First-principles data

Q: What does RPBE//rev-vdW-DF2 give for CH3 adsorbed on Co/Si-terminated CoSi(100) precovered with 1.9 (Cp) per nm² (1.56 nm² cell) (remark: the same calculation in rev-vdW-DF2 missed its lab check on clean surfaces; the clean surface's cell may differ in width)?
A: The E_ads − E_ads(clean surface), positive if weaker is 0.14 eV.

Task: estimate the r²SCAN ΔSCF result for a Ga atom (with a share of the trapped electrons; neighbours O at 1.81, 1.86 and 1.89 Å; nearest metal In at 2.66 Å; 2.52 Å from the defect) at an O vacancy holding one H (charge -1; as H on metal; the missing O was bonded to 1 In, 1 Ga and 1 Zn; nearest metals Zn at 1.5 Å, In at 2.1 Å, Ga at 2.5 Å, Zn at 3.3 Å and Zn at 3.4 Å) in amorphous In-Ga-Zn oxide (In:Ga:Zn = 5:1:3) (remark: not checked against measurements; a learned potential made the glass; it may ionize in a larger cell; metals trap two of the electrons, and in HSE06 such forms are almost never as stable as charge +1; without the cell's charged background, about 0.2 eV higher per unit of positive charge).
Answer: Ga 2p XPS binding energy shift vs. the mean over Ga atoms in the defect-free film -0.74 eV

Task: estimate the r²SCAN+rVV10 result for the band of the symmetric Mo-C stretch of CH3 bonded to three Mo (one mode per cell) at the reacting site after the step AlMe2(OiPr) → AlMe(OiPr)* + Me* on Mo(110) (clean) (1.1 nm² per periodic cell) (remark: such values missed their lab check in r2SCAN+rVV10; the product may have lower forms).
Answer: harmonic frequency ω 410 cm⁻¹

Q: What does PBEsol on HSE06 geometries give for the fluorine–magnesium complex (F_{i}–Mg_{Si}) in 4H-silicon carbide in #186 (4H polytype, charge +1, spin 1, on the quasi-cubic site of Si, about Cs symmetry, nucleus: F with 1 C at 1.45 Å and 1 Mg at 1.78 Å, part of the defect, 2.53 Å from the atom with the most spin)?
A: The Voronoi spin population of the atom is 0.038 electrons.

Task: estimate the r²SCAN on r²SCAN+rVV10 geometries result for a C atom (bonded to 3 H and C) of intact adsorbed HexSH on amorphous Al2O3 with 7.2 OH per nm² (coverage 0.45 per nm²) (remark: one small patch, and a learned potential made the glass; the surface is metastable, as it has a lower form).
Answer: atoms-in-molecules (AIM) charge on C in the ground state -0.03 e, Q_Bader of C (final state, incl. core-hole charge) -1.12 e and gain in QTAIM electron population of the adsorbate due to the core hole (exaggerates the charge transfer) 0.08

Q: What does PBEsol on rescaled r²SCAN geometries give for a freestanding 0.67-nm-thick (010)-oriented thin film of nickel monosilicide in #62 (4 atomic layers thick, top surface covered by an ordered chlorine overlayer at 3.5 atoms nm⁻², T = 300 K, current ∥ [001]) (remark: not checked against measurements)?
A: The width-normalised Sharvin conductance GSh/W is 2.97 G₀/nm, the specific ballistic conductance Gb/A is 0.346 ×10¹⁵ S/m², the (G_bal/A)/(G_bal/A)_bulk is 0.677, the relative conductivity σ/σ_bulk (constant-τ approximation, same τ for both) is 0.338 and the ballistic conductance normalized to the clean-film value in the same crystallographic direction is 0.712.

Task: estimate the r2SCAN result for an additional molybdenum atom in the amorphous Sc2O3 matrix (charge state +5, averaged over the lowest-energy site in each cell) (remark: a learned potential made the glass).
Answer: q_Bader(Mo) 2.58 e and total magnetic moment 1 μB

Q: What does r2SCAN give for ZnTe in F-43m (in shear on (111) along [-1-12], other stresses relaxed)?
A: The linear-elastic shear modulus is 20 GPa.

Q: What does r²SCAN+rVV10//rev-vdW-DF2 give for the reaction Hf(CH3)2Cp2* → Hf(CH3)2(Cp)* + (Cp)* on Hf/N-terminated HfN(100) (remark: the same calculation in rev-vdW-DF2 missed its lab check; the saddle is mainly another motion than the bond's breaking)?
A: The TS energy vs. gas-phase reactant is -0.47 eV.

Q: What does HSE06 give for the zirconium–carbon complex (Zr_{Si}–C_{O}) in alpha-quartz silica (charge +1, spin 1/2, about C1 symmetry, nucleus: C with 1 O at 1.35 Å, 1 Si at 1.82 Å and 1 Zr at 2.13 Å, part of the defect and with the most spin) (remark: a lower, rearranged state exists)?
A: The A_iso(¹³C) is 68.2 MHz, the anisotropic ¹³C HFC A_aniso (A∥ = A_iso + 2A_aniso) is 54.3 MHz, the Voronoi spin population of the atom is 0.632 electrons, the s-orbital spin population in the atom's PAW sphere is 0.020 electrons and the p-projected spin magnetization within the atom's PAW sphere is 0.291 electrons.

Q: What does LAK on r²SCAN geometries give for an O atom (bonded to 3 Ga; 2.18 Å from the defect) at an O vacancy holding two H (charge +2; as one H on metal and a hydroxyl; the missing O was bonded to 3 Ga; nearest metals Ga at 1.8 Å, Ga at 2.3 Å, Ga at 2.7 Å, Ga at 3.0 Å and Ga at 3.0 Å) in amorphous oxide of In and Ga in the atomic ratio 1:2 (remark: such values missed their lab check; a learned potential made the glass)?
A: The electric quadrupole coupling constant C_Q of the O-17 nucleus is 3.94 MHz.

Task: estimate the optB88-vdW on rev-vdW-DF2 geometries result for an ordered monolayer of the phosphonic acid C7H9O3P (R-PO(OH)2 → RPO3H* + ½ H2, R = benzyl) on unmodified ruthenium (0001) (remark: this kind of calculation missed its lab check).
Answer: coverage Γ of lowest E per molecule (tested at 3.17, 3.97 and 4.54) 3.97 molecules/nm²